First-principles data

zincblende CdTe, complex formed by indium at the cadmium position and a tellurium vacancy defect, charge +1, atom: Te with 3 Cd at 2.81 to 2.84 Å and 1 In at 3.11 Å, 3.1 Å from the defect by r²SCAN ΔSCF (remark: such values missed their lab check, which had only other elements) → Te 3d core-level shift relative to the perfect crystal 0.03 eV, Te 3d BE shift due to initial-state effects, relative to the perfect lattice 0.07 eV, final-state contribution to the Te 3d core-level shift relative to the perfect crystal -0.04 eV